DFT results

Li2GeMoO6 in R-3, at 8 GPa by PBEsol -> volume per atom 9.1 Å³/atom
Mg5Hg2O7 in R-3m, #166 by PBEsol (remark: doubtful) -> hole effective mass mh* harmonically averaged over directions 1.216 m_e
TiMo2N3 in P63/mmc by LDA -> density of states within about 0.4 eV of the Fermi energy 0.372 states/eV per atom
Ga2Al2B3As7 in I-4m2, #119, +2.4% uniaxial strain along [100] by PBEsol -> effective mass of electrons 0.31 m_e
Ta3Hf4VSi8 in Pmm2, #25 by PBE -> density of states within about 0.4 eV of the Fermi energy 0.510 states/eV per atom
Ga3TeSeS, two-dimensional crystal by LDA -> ionisation energy 5.75 eV
Zn2SeTe in Pm, #6, -2.25% biaxial strain in the (001) plane, other dimensions held by PBEsol -> effective mass of electrons 0.10 m_e
SnSiO4 in Cmmm by PBEsol (remark: without LO-TO splitting) -> highest optical phonon frequency at Γ 826 1/cm